First-principles data

Calculations on BCl$_{3}$ on the α-quartz SiO$_{2}$(10-10) surface with a vicinal silanol density of 7.6 per nm² (associative (non-dissociative) adsorption at 0.76 nm⁻²) with r2SCAN+rVV10 yield a deformation energy of the substrate of 0.65 eV, an E(adsorbate in adsorbed geometry) − E(relaxed free adsorbate) of 1.27 eV, an interaction energy of the deformed adsorbate and surface of -2.63 eV, an adsorption energy contribution from nonlocal vdW correlation of -0.33 eV, a change in vibrational zero-point energy (ZPE) due to adsorption of 0.03 eV and a highest harmonic wavenumber of the adsorbate of 900 1/cm.